DFT (PBEsol) gives CaScLi2Ga2 intermetallic in P-3m1 (+3% isotropic strain within the (0001) plane) a lowest optical phonon frequency at Γ (imaginary shown as negative) of 79.17 cm⁻¹.